{"formula": "ZrTl4O4", "sg": "#2", "xc": "r2SCAN", "smallest principal value of the conduction-band effective mass tensor [mₑ]": 0.56, "electron effective mass in the heaviest direction [mₑ]": 4.08, "CB to CB+1 separation ΔE at the CBM k-point [eV]": 0.45, "minimum energy separation to the next conduction band for states near the CBM [eV]": 0.01, "absolute CBM offset between spin channels [eV]": 0.00, "mh* along the lightest direction [mₑ]": 1.01}
{"formula": "ordered Sr8AgZr1.5Ti5.5O24", "sg": "#1", "xc": "r2SCAN", "smallest principal value of the conduction-band effective mass tensor [mₑ]": 0.42, "electron effective mass in the heaviest direction [mₑ]": 4.62, "CB to CB+1 separation ΔE at the CBM k-point [eV]": 0.49, "minimum energy separation to the next conduction band for states near the CBM [eV]": 0.36, "absolute CBM offset between spin channels [eV]": 0.00, "mh* along the lightest direction [mₑ]": 0.35}
{"formula": "Sn12Ge11TeO48", "sg": "#10", "xc": "r2SCAN", "smallest principal value of the conduction-band effective mass tensor [mₑ]": 0.34, "electron effective mass in the heaviest direction [mₑ]": 2.22, "CB to CB+1 separation ΔE at the CBM k-point [eV]": 1.28, "minimum energy separation to the next conduction band for states near the CBM [eV]": 0.80, "absolute CBM offset between spin channels [eV]": 0.00, "mh* along the lightest direction [mₑ]": 1.14}
{"formula": "Al2Se3 (aluminum selenide)", "sg": "#9", "xc": "r2SCAN", "smallest principal value of the conduction-band effective mass tensor [mₑ]": 0.21, "electron effective mass in the heaviest direction [mₑ]": 0.29, "CB to CB+1 separation ΔE at the CBM k-point [eV]": 0.53, "minimum energy separation to the next conduction band for states near the CBM [eV]": 0.43, "absolute CBM offset between spin channels [eV]": 0.00, "mh* along the lightest direction [mₑ]": 0.60}
{"formula": "Zn8Ge6IrNbO24", "sg": "#2", "xc": "r2SCAN", "smallest principal value of the conduction-band effective mass tensor [mₑ]": 0.32, "electron effective mass in the heaviest direction [mₑ]": 0.46, "CB to CB+1 separation ΔE at the CBM k-point [eV]": 0.69, "minimum energy separation to the next conduction band for states near the CBM [eV]": 0.59, "absolute CBM offset between spin channels [eV]": 0.00, "mh* along the lightest direction [mₑ]": 4.04}
{"formula": "Mn4Mg35GeO40", "sg": "#8", "xc": "r²SCAN+U", "smallest principal value of the conduction-band effective mass tensor [mₑ]": 7.18, "CB to CB+1 separation ΔE at the CBM k-point [eV]": 0.14, "minimum energy separation to the next conduction band for states near the CBM [eV]": 0.04, "absolute CBM offset between spin channels [eV]": 0.00, "mh* along the lightest direction [mₑ]": 24.97, "vertical energy spacing from the valence band edge to the next band below [eV]": 0.54}
{"formula": "Lu2Pr2BaO7", "sg": "#4", "xc": "r2SCAN", "smallest principal value of the conduction-band effective mass tensor [mₑ]": 1.49, "electron effective mass in the heaviest direction [mₑ]": 15.03, "CB to CB+1 separation ΔE at the CBM k-point [eV]": 0.25, "minimum energy separation to the next conduction band for states near the CBM [eV]": 0.00, "absolute CBM offset between spin channels [eV]": 0.00, "mh* along the lightest direction [mₑ]": 1.24}
{"formula": "Mg4CoV3P16O48", "sg": "P-1", "xc": "r²SCAN+U", "remark": "or more", "smallest principal value of the conduction-band effective mass tensor [mₑ]": 50.00, "electron effective mass in the heaviest direction [mₑ]": 50, "highest hole effective mass in any crystal direction [mₑ]": 50, "energy separation between the VBM and the opposite-spin valence band edge [eV]": 3}